Computed values

formula; space group; functional; result
Cr3Mn2Ga2; R-3m; r2SCAN meta-GGA; "shortest Cr–Mn distance 2.52 angstrom; shortest Mn–Ga distance 2.62 angstrom"
FeGeOS; P2_12_12_1; r2SCAN meta-GGA; "shortest Ge–O distance 1.85 angstrom; shortest Fe–O distance 1.98 angstrom; shortest Ge–S distance 2.32 angstrom"
Ca3Pd3Pt; Cmcm; r2SCAN meta-GGA; "smallest palladium–palladium separation d_min 2.62 angstrom; shortest Pd–Pt distance 2.65 angstrom; shortest Ca–Pd distance 2.88 angstrom"
SrPdZn6; P4/mmm; r2SCAN meta-GGA; "smallest zinc–zinc separation d_min 2.52 angstrom; shortest Pd–Zn distance 2.56 angstrom; shortest Sr–Zn distance 3.33 angstrom"
RbCuHfSe2S; Cmcm; r2SCAN meta-GGA; "shortest Cu–S distance 2.32 angstrom; shortest Cu–Se distance 2.40 angstrom; shortest Hf–S distance 2.61 angstrom; shortest Rb–S distance 3.39 angstrom"
Na2Tl3InBr6; C2/m; r²SCAN+rVV10; "shortest Na–Br distance 2.93 angstrom; shortest Tl–Br distance 3.17 angstrom; shortest In–Br distance 3.19 angstrom"
Cs2ZrBi2; Ibam; r²SCAN+rVV10; "shortest Zr–Bi distance 2.89 angstrom; shortest Cs–Bi distance 3.90 angstrom"
barium selenite; R3c; r2SCAN meta-GGA; "shortest Se–O distance 1.72 angstrom; shortest Ba–O distance 2.74 angstrom"
LiThBiS; P4/nmm; r2SCAN meta-GGA; "shortest Th–S distance 2.81 angstrom; shortest Li–Bi distance 2.89 angstrom"
SrPdVO5; P-1; r2SCAN meta-GGA; "shortest V–O distance 1.67 angstrom; shortest Pd–O distance 1.89 angstrom; shortest Sr–O distance 2.52 angstrom"
ZrPd2Ag; Pmmn; r2SCAN meta-GGA; "shortest Pd–Ag distance 2.81 angstrom; shortest Zr–Pd distance 2.83 angstrom"
Sr2Ag3Au2; C2/m; r2SCAN meta-GGA; "shortest Ag–Au distance 2.85 angstrom; smallest silver–silver separation d_min 2.86 angstrom; shortest Sr–Au distance 3.14 angstrom"
C12H11ClO4S; P-1; r²SCAN+rVV10; "shortest C–H distance 1.08 angstrom; shortest C–O distance 1.21 angstrom; smallest carbon–carbon separation d_min 1.36 angstrom; shortest O–S distance 1.50 angstrom; shortest C–Cl distance 1.75 angstrom"
Ba2ZnSnS5; Cmc2_1; r²SCAN+rVV10; "shortest Zn–S distance 2.25 angstrom; shortest Sn–S distance 2.47 angstrom; shortest Ba–S distance 3.06 angstrom"
YScIr; Pnma; r2SCAN meta-GGA; "shortest Sc–Ir distance 2.67 angstrom; shortest Y–Ir distance 2.94 angstrom"
potassium metaphosphate; P2_1/c; r2SCAN meta-GGA; "shortest P–O distance 1.48 angstrom; shortest K–O distance 2.60 angstrom"
CsNpTe2; R-3m; r²SCAN+rVV10; "shortest Np–Te distance 3.18 angstrom; shortest Cs–Te distance 3.80 angstrom"
ordered Sr1.5Ca3.5Pt2; C2/m; r2SCAN meta-GGA; "shortest Ca–Pt distance 2.88 angstrom; shortest Sr–Pt distance 3.26 angstrom"
Cu7Ag; P-1; r2SCAN meta-GGA; "smallest copper–copper separation d_min 2.50 angstrom; shortest Cu–Ag distance 2.60 angstrom"
C14H10Cl2Fe2O4Si; C2/c; r²SCAN+rVV10; "shortest H–C distance 1.08 angstrom; shortest C–O distance 1.15 angstrom; shortest Fe–C distance 1.73 angstrom; shortest Si–Cl distance 2.14 angstrom"
C8H10BrNO; P-1; r²SCAN+rVV10; "shortest H–N distance 1.03 angstrom; shortest C–H distance 1.08 angstrom; shortest C–O distance 1.23 angstrom; smallest carbon–carbon separation d_min 1.38 angstrom; shortest H–Br distance 2.25 angstrom"
UPu4S10; I4/m; r2SCAN meta-GGA; "shortest U–S distance 2.78 angstrom; shortest Pu–S distance 2.80 angstrom"
La2Pd3Sn2; C2/m; r2SCAN meta-GGA; "shortest Pd–Sn distance 2.73 angstrom; smallest palladium–palladium separation d_min 2.85 angstrom; shortest La–Pd distance 3.10 angstrom"
LaPtAuAl2; P4/nmm; r2SCAN meta-GGA; "shortest Pt–Al distance 2.48 angstrom; shortest Au–Al distance 2.62 angstrom; shortest La–Pt distance 3.36 angstrom"